DFT results

formula, symmetry, case, functional, remark, formation energy [eV]
NdFe₄P₁₂, Im3̄, "neutral C in an interstitial position (Cᵢ), 34-atom supercell, referenced to the pure elements", SevenNet-l3i5 (machine-learned potential), -, 2.85
ordered Ga₀.₂₅Al₀.₇₅N, Cc, "neutral Al vacancy (V_Al) (site 2 of 3), 32-atom supercell, referenced to the pure elements", PBEsol, doubtful: the cell isn't fully relaxed, 9.21
ordered In₀.₂₅Ga₀.₅Al₀.₂₅Sb, Amm2, "neutral Sb vacancy (V_Sb) (next to 1 Al, 2 Ga and 1 In), 32-atom supercell, referenced to the pure elements", r2SCAN+SOC, doubtful: it includes the strain energy of another functional's geometry, 2.73
Ge7S3Se2Te2, Cm, "neutral Se-on-Ge antisite (site 5 of 7), 42-atom cell, from the pure elements", r2SCAN, doubtful: it includes the strain energy of another functional's geometry, 0.64
SrMg₂Sn₂, P4/nmm, "neutral Sn antisite on the Mg site (Sn_Mg) (5-fold site), 30-atom supercell, referenced to the pure elements", PBEsol, -, 0.72
InMnVF6, P312, "neutral V interstitial, 27-atom cell, from the pure elements", PBEsol, -, 1.71
Ba₂YB₂O₆Cl, P2₁/m, "neutral Ba vacancy (V_Ba) (15-fold site), 48-atom supercell, referenced to the pure elements", WC, doubtful: it includes the strain energy of another functional's geometry, 9.62
Ta₂NbMoSe₈, P6̄m2, "neutral Se vacancy (V_Se) (site 1 of 4), 36-atom supercell, referenced to the pure elements", PET-OMat-S (machine-learned potential), doubtful: it includes the strain energy of another functional's geometry, 3.05